First-principles data

r²SCAN predicts that W₂O₃(PO₄)₂ in Pnma, no. 62 has a highest infrared-active longitudinal optical mode frequency of 1253 cm-1.

r2SCAN and r2SCAN+rVV10 predicts that AgInGeSe4 in I-4 has a highest infrared-active longitudinal optical mode frequency of 289 cm-1.

r2SCAN and PBEsol+U predicts that Ba2YbSbO6 in Fm-3m has a highest infrared-active longitudinal optical mode frequency of 698 cm-1.

r²SCAN predicts that K₂Zr(NH₂)₆ in R3̄c, no. 167 has a highest infrared-active longitudinal optical mode frequency of 3519 cm-1.

r²SCAN gives Ga₅P₃Te₂S in Pmm2, no. 25 a highest infrared-active longitudinal optical mode frequency of 392 cm-1.

r2SCAN and r2SCAN+rVV10 predicts that SnSe in P21/m has a highest infrared-active longitudinal optical mode frequency of 184 cm-1.

r²SCAN gives AgAuSe in Cmcm, no. 63 a highest infrared-active longitudinal optical mode frequency of 235 cm-1.

r²SCAN predicts that AgZn₃GaS₅ in P1, no. 1 has a highest infrared-active longitudinal optical mode frequency of 383 cm-1.

r2SCAN and r2SCAN+rVV10 gives LaAgMgTe₃ in P2₁/m, no. 11 a highest infrared-active longitudinal optical mode frequency of 228 cm-1.

r2SCAN and r2SCAN+rVV10 gives Al₂Te₅ in Cmc2₁, no. 36 a highest infrared-active longitudinal optical mode frequency of 385 cm-1.

r²SCAN predicts that monazite-type lead(II) chromate has a highest infrared-active longitudinal optical mode frequency of 986 cm-1.

r²SCAN predicts that lithium antimony hexafluoride in R3̄, no. 148 has a highest infrared-active longitudinal optical mode frequency of 700 cm-1.

r2SCAN+rVV10 and HSE06 gives C2H8Cl2MnN4O2 in Iba2 a highest infrared-active longitudinal optical mode frequency of 3642 cm-1.

r²SCAN gives KVOF₄ in P2₁/c, no. 14 a highest infrared-active longitudinal optical mode frequency of 1100 cm-1.

r2SCAN+U and HSE06 gives potassium manganese(II) phosphate in P1̄, no. 2 a highest infrared-active longitudinal optical mode frequency of 1124 cm-1.

r2SCAN and r2SCAN+rVV10 gives silicon ditelluride in I4̄2d, no. 122 a highest infrared-active longitudinal optical mode frequency of 387 cm-1.

r²SCAN gives rock salt yttrium(III) nitride a highest infrared-active longitudinal optical mode frequency of 551 cm-1.

r²SCAN gives PdSi₃P₂ in P1, no. 1 a highest infrared-active longitudinal optical mode frequency of 505 cm-1.

r²SCAN gives Ag₅VO₄F₂ in Amm2, no. 38 a highest infrared-active longitudinal optical mode frequency of 840 cm-1.

r2SCAN and r2SCAN+rVV10 gives MgCd4Se5 in I-4 a highest infrared-active longitudinal optical mode frequency of 296 cm-1.

r²SCAN predicts that Mg2ScPN4 in Pmn21 has a highest infrared-active longitudinal optical mode frequency of 978 cm-1.

r²SCAN gives MgP₂ in P4₃2₁2, no. 96 a highest infrared-active longitudinal optical mode frequency of 466 cm-1.

r2SCAN+U and HSE06 predicts that Mn(SO₂)₂(AsF₆)₂ in Fdd2, no. 43 has a highest infrared-active longitudinal optical mode frequency of 1338 cm-1.

r²SCAN predicts that Tl2Cr2O7 in P-1 has a highest infrared-active longitudinal optical mode frequency of 1011 cm-1.